Calculated properties

Crystal & Space group & Functional & Theoretical band gap [eV] \\
\hline
SrAg2S2 & P-3m1 & LDA (VWN) & 0.65 \\